Computed values

Compound & Space group & Functional & Volume [Å³ per atom] \\
\hline
ordered In₀.₂₅Ga₀.₂₅Al₀.₅P & Pm & GFN1-xTB (tight binding) & 22.7 \\